Within r²SCAN, Sc3Mo2Ge3 in P63/mcm, #193 is found to have an enthalpy of formation of -0.66 eV/atom.